Simulation summary

compound; symmetry; system; functional; result
Fe5Co4Pd(101) slab; P4/m, tetragonal; 10.4 Å slab; r2SCAN; "DOS within ~0.2 eV of EF 0.478 states/eV per atom; largest single-site spin moment (m_max) 3.248 μB"
CaPdAlSi2; I-4m2, tetragonal; -; PBEsol; "DOS within ~0.2 eV of EF 0.218 states/eV per atom; G_VRH 55.98 GPa; Young's modulus (Voigt–Reuss–Hill average) 142.1 GPa; elastic stiffness coefficient c11 165.8 GPa; elastic stiffness coefficient c12 51.45 GPa; elastic stiffness coefficient c13 71.23 GPa"
Sc4FeBi; C2/c; (001) surface, 5.2 Å film; mBEEF; DOS within ~0.2 eV of EF 0.748 states/eV per atom
Hf5TiN5(100) slab; C2/m, monoclinic; 14.1 Å slab; SCAN+rVV10; DOS within ~0.2 eV of EF 0.409 states/eV per atom